We ran HSE06 on interstitial F in CuAu-ordered GaAlAs2 [P-4m2] (an ordered alloy) and found that its shortest F–Al bond length, q = +1 is 1.76 angstrom and its shortest F–Al bond length, q = -1 is 1.93 angstrom.
When F_P in zinc blende AlP is calculated with HSE06, the shortest F–Al bond length, q = 0 is 1.86 angstrom and the Δr(F) from the lattice site, q = 0 is 1.22 angstrom.
We ran DD-RSH-CAM on F_O in alpha-Al₂O₃ [No. 167] (remark: this charge state isn't settled) and found that its shortest F–Al bond length, q = +1 is 1.95 angstrom, its Δr(F) from the lattice site, q = +1 is 0.11 angstrom, its shortest F–Al bond length, q = -1 is 1.70 angstrom and its Δr(F) from the lattice site, q = -1 is 1.14 angstrom.
We ran r²SCAN+rVV10 on F_As in cubic ordered In₀.₇₅Al₀.₂₅As [No. 215] (alloy with an ordered atomic arrangement) and found that its shortest F–Al bond length, q = 0 is 1.75 angstrom and its Δr(F) from the lattice site, q = 0 is 1.12 angstrom.